First-principles data

Calculations on an ordered alloy with bismuth at a site fraction x = 1/8 on the nitrogen sublattice of aluminum nitride [P6₃mc] (wurtzite, charge-neutral Al₈N₇Bi supercell, space group P3m1, uniaxial tension along [0001], other stress components relaxed) with r2SCAN yield a transverse strain (along [2-1-10], at 1% tensile strain) of -0.2 %, a transverse strain (along [2-1-10], at 2.5% tensile strain) of -0.5 %, a transverse strain (along [2-1-10], at 5% tensile strain) of -0.9 %, a transverse strain (along [2-1-10], at 7.5% tensile strain) of -1.2 %, a transverse strain (along [2-1-10], at 8.8% tensile strain) of -1.4 % and a transverse strain (along [2-1-10], at 9.4% tensile strain) of -1.5 %.
With HSE06 + one-dimensional multiphonon theory, we obtain for a complex of a C-for-O substitution and a La-for-Hf substitution in monoclinic hafnium oxide [P2₁/c] (oxygen site having 3 hafnium neighbours, mean distance 2.08 Å, excess of spin-up over spin-down worth 0 μB at charge +3 and 1 μB at charge +2) (remark: it has rearranged away from the named sites; from an extrapolated curve; other routes probably dominate; depends on where the coupling is taken; such values missed their lab check badly, and real capture can be far faster) a direct multiphonon capture cross-section at 300 K (electron capture at charge +3) of 1.2e-21 cm², a direct multiphonon capture cross-section at 150 K (electron capture at charge +3) of 5.7e-22 cm², a direct multiphonon capture cross-section at 450 K (electron capture at charge +3) of 4.1e-21 cm², a direct multiphonon capture coefficient at 300 K (electron capture at charge +3) of 1.1e-14 cm³/s and an activation energy of the capture cross-section near 300 K (electron capture at charge +3) of 0.06 eV.
With HSE06, we obtain for a complex of a N-for-P substitution and an In vacancy defect in ZB indium phosphide (charge -2, spin 1/2, about Cs symmetry, nucleus: P with 3 In at 2.55 to 2.56 Å, with the most spin) a net spin on the atom (in its Voronoi cell) of 0.765 electrons, a net s spin on the atom (in its PAW sphere) of 0.021 electrons, a net p spin on the atom (in its PAW sphere) of 0.377 electrons and a net d spin on the atom (in its PAW sphere) of -0.001 electrons.
Calculations on the etch step CH3Cl(g) → CH3 (on 1 Ru) + Cl (on 1 Ru) (CH3Cl breaking its C-Cl bond) on bare RuO2(110) (1.18 nm² cell) with r2SCAN+rVV10 (remark: r2SCAN+rVV10's magnetism here may be an artefact) yield a zero-point correction to the activation barrier (from the adsorbed state) of -0.08 eV, a zero-point correction to the transition-state energy (relative to the separated reactants) of -0.02 eV, a zero-point correction to the adsorption energy before reaction of 0.06 eV and a zero-point correction to the reaction energy (from the separated reactants to the product) of -0.01 eV.
With r2SCAN+rVV10 + transition-state theory with a kT/h prefactor, we obtain for a Si dangling bond (backed by three Si, a centre of the Pb family) near the interface of SiO2 on Si(110) (0.9 Å into the Si from interface 1, total charge 0, reaction: Si• + H2S → Si-SH + H) (remark: one path at one site in one model; the bonds that change differ from those named; the released atom ends up bonded, not free; the products have a lower arrangement; not checked against measurements) a log10 of the zero-point-corrected reverse rate per second (at 125 °C) of 7.2 and a log10 of the zero-point-corrected reverse rate per second (at 400 °C) of 9.8.
Calculations on bond scission in RhCl(CO)₂* to give RhCl(CO)* and CO* on Rh(111) with a pre-existing C₂H₅ adlayer of density 5.0 nm⁻² (cell cross-section 1.01 nm^2) with rev-vdW-DF2 (remark: the saddle has no imaginary mode on a rigid slab) yield a Rh-O distance in the transition state (breaking bond) of 2.40 Å, a net Bader charge on the adsorbate in the transition state of -0.78 e and a zero-point correction to the forward barrier of -0.03 eV.
Calculations on N diffusing interstitially in hexagonal rhenium [P6₃/mmc] (fastest direction: [001], at 1 bar NH₃ and 1 bar H₂, dilute limit, compound formation neglected) with r2SCAN+rVV10 + harmonic transition-state theory on rescaled r2SCAN geometries and vibrations (remark: the same calculation in r2SCAN missed its lab check on diffusivities) yield a log10 of the permeability in atoms/(m s) (100 °C) of -12.7, a log10 of the permeability in atoms/(m s) (400 °C) of 4.0 and a log10 of the permeability in atoms/(m s) (800 °C) of 12.0.
Calculations on Bi_1 on Mg(0001) with transition-state theory on PBEsol with r2SCAN+rVV10's prefactor (remark: the same calculation in r2SCAN+rVV10 missed its lab check on barriers) yield a rate per path of hopping in the easiest direction (25 °C) of 2.8e+10 s⁻¹ and a rate per path of hopping in the easiest direction (100 °C) of 6e+10 s⁻¹.
Calculations on an O atom (bonded to 4 In; 3.65 Å from the defect) at interstitial H (charge -1; as a hydroxyl; nearest metals Zn at 2.6 Å, In at 2.7 Å, In at 3.0 Å, In at 3.1 Å and In at 3.1 Å) in amorphous In-Ga-Zn-O (In:Ga:Zn = 2:1:1) with LAK on r2SCAN geometries (remark: such values missed their lab check; a learned potential made the glass; metals trap two of the electrons, and in HSE06 such forms are almost never as stable as charge +1; includes a lasting rearrangement of the glass) yield a quadrupole coupling C_Q of ¹⁷O of 1.95 MHz.
With r2SCAN, we obtain for an O atom (bonded to 3 In and 1 Ga; 2.57 Å from the defect) at an O vacancy (charge +2; the missing O was bonded to 2 In and 2 Ga; nearest metals Ga at 2.0 Å, Ga at 2.1 Å, In at 2.6 Å, In at 2.7 Å and In at 3.6 Å) in amorphous In-Ga-O with In:Ga = 3:1 (remark: not checked against measurements; a learned potential made the glass; without the cell's charged background, about 0.2 eV higher per unit of positive charge; with the core hole its sign may differ) an initial-state O 1s binding-energy shift (relative to its element's mean in the defect-free film) of 0.61 eV and an initial-state O 1s binding-energy shift (relative to the same atom without the defect) of 0.27 eV.
Calculations on the band of the bend of NH bonded to Hf and Si (one mode per cell) at the reacting site after the step N-H* + HfCl4 → N-HfCl3* + HCl on β-phase Si₃N₄ (101̄0) surface with areal densities of 4.5 NH₂/nm² and 4.5 NH/nm² (supercell cross-section 1.3 nm²) with rev-vdW-DF2 (remark: such values missed their lab check in r2SCAN+rVV10; the product may have lower forms) yield a harmonic wavenumber of 997 cm-1.
With r2SCAN, we obtain for an O atom (bonded to 2 In and 1 Zn; 2.92 Å from the defect) at interstitial H (charge +1; as a hydroxyl; nearest metals Ga at 2.4 Å, In at 2.6 Å, Zn at 2.9 Å, In at 3.1 Å and In at 3.2 Å) in amorphous In-Ga-Zn oxide (In:Ga:Zn = 5:1:6) (remark: not checked against measurements; a learned potential made the glass; without the cell's charged background, about 0.2 eV higher per unit of positive charge; with the core hole its sign may differ) an initial-state O 1s binding-energy shift (relative to its element's mean in the defect-free film) of 0.28 eV and an initial-state O 1s binding-energy shift (relative to the same atom without the defect) of -0.14 eV.
With r2SCAN, we obtain for an O atom (bonded to 3 Ga; 3.43 Å from the defect) at an O vacancy (charge +2; the missing O was bonded to 3 Ga; nearest metals Ga at 1.8 Å, Ga at 2.4 Å, Ga at 2.6 Å, Ga at 2.9 Å and Ga at 3.3 Å) in amorphous Ga-Zn-O with Ga:Zn = 5:1 (remark: such values missed their lab check; a learned potential made the glass; includes a lasting rearrangement of the glass) a quadrupole coupling C_Q of ¹⁷O of 5.19 MHz and a field-gradient asymmetry η of 0.49.
Calculations on the band of the N-C stretch of CH2 bonded to C and N (mixed with the C-C stretch of CH3 bonded to C; the lower in wavenumber of 2 such; one mode per cell) at the reacting site after the step Si-H* + Hf(NEt2)4 → Si-Hf(NEt2)3* + HNEt2 on Si(100)-(2×1), with one H on each dimer atom (1.2 nm² cell) with r2SCAN+rVV10 (remark: the product may have lower forms) yield a harmonic wavenumber of 873 cm-1 and a harmonic wavenumber with D in place of H of 732 cm-1.
With DD-PBE0, we obtain for one added water molecule (whole or as two hydroxyls) in amorphous In-Ga-Zn oxide (In:Ga:Zn = 1:2:1) (at a site beside a void where it rests at charge 0 as two hydroxyls, with O bonded to Ga at 1.96 Å, Ga at 1.98 Å, and O bonded to In at 2.22 Å, In at 2.27 Å, In at 2.28 Å) (remark: a learned potential made the glass; not checked against measurements, and a related check on crystals missed; one site in one model; includes a lasting rearrangement of the glass) an energy as two hydroxyls less that as the whole molecule of -0.82 eV.
With r2SCAN, we obtain for dissolved Hf in Ta4N5 [I4/m] (rich limits set by the pure elements or spontaneous vacancies, ignoring other compounds) (remark: not checked against measurements) an equilibrium activation energy of diffusion as an interstitial, from its most stable site (Ta-rich) of 6.03 eV and an equilibrium activation energy of diffusion as an interstitial, from its most stable site (N-rich) of 7.99 eV.
With r2SCAN, we obtain for an O atom (bonded to 2 In and 1 Ga at 1.94 to 2.12 Å) in amorphous In-Ga-Zn-O (In:Ga:Zn = 3:1:1) (melt-quench model no. 7, without defects) (remark: such values missed their lab check; a learned potential made the glass) a quadrupole coupling C_Q of ¹⁷O of 3.95 MHz and a field-gradient asymmetry η of 0.44.
With PBEsol (partly with r2SCAN force constants) + T-matrix and Boltzmann transport, we obtain for interstitial Si in alpha-Ga2O3 [R-3c] (charge +4, no free-carrier scattering, 1e20 defects/cm³, averaged over directions) (remark: the same calculation in r2SCAN missed its lab check on dopants that give free carriers; the defect's scattering is probably a little low) a reduction of the lattice thermal conductivity at 300 K of 28 % and an added thermal resistivity at 300 K of 25 m K/kW.
Calculations on an interstitial Pb solute atom in hydrogen-containing amorphous silicon nitride (SiN:H, 20% H) (Fermi level in the centre of the gap) with r2SCAN (remark: not checked against measurements; the glass is a bond-switching model; no lower charge was tried; the guest binds to a flaw of the glass in some cells) yield a most stable charge state of 0.00 e.
With BEEF-vdW on rev-vdW-DF2 geometries, we obtain for an ordered monolayer of the phosphonic acid C10H6F17O3P (R-PO(OH)2 → RPO3H* + ½ H2, R = 1H,1H,2H,2H-perfluorodecyl) on Ir(111) (clean surface) (1-molecule cell, 2.24 molecules/nm²) (remark: this kind of calculation missed its lab check; such changes were mostly too negative) a change in work function on coating of -0.78 eV.
With r2SCAN, we obtain for one impact of a neutral 5 eV Cl atom on bare TiN(100) (incident along the normal, aimed at a point 0.1 Å from the highest Ti atom, on a line that passes 0.10 Å from Ti 0.2 Å below the top and 0.10 Å from N 2.2 Å below the top, slab at 0 K, at the moment of the greatest force on the projectile) (remark: not checked against measurements; one trajectory, not a mean) a potential energy (relative to the slab at rest and the projectile far away) of 3.19 eV.
Calculations on cleavage of hydrogen from surface-bound CH₃NCH₂, with CH₂NCH₂ and H both staying adsorbed, on Ni₂Al₃(101̄1) terminated by aluminum with rev-vdW-DF2 (remark: not checked against measurements) yield a reaction energy (each species adsorbed separately) of 0.25 eV.
Calculations on the band of the Si-O stretch of OH bonded to Si (mixed with the torsion of OH bonded to Si; 2 modes per cell) at the reacting site after the step O-H* + Hf(NEtMe)4 → O-Hf(NEtMe)3* + HNEtMe on hydroxylated α-cristobalite SiO₂(101) (single silanols, 4.9 OH/nm²) (supercell cross-section 1.6 nm²) with r2SCAN+rVV10 (remark: such values missed their lab check in r2SCAN+rVV10; the product may have lower forms) yield a harmonic wavenumber (intensity-weighted mean) of 977 cm-1 and a harmonic wavenumber with D in place of H of 893 cm-1.
Calculations on Ca migration by the vacancy mechanism in V2N [P-31m] (on V's site, paired with a vacancy of V) with PBEsol on r2SCAN geometries (remark: not checked against measurements) yield a solute-vacancy binding energy (positive if they attract) of 1.36 eV.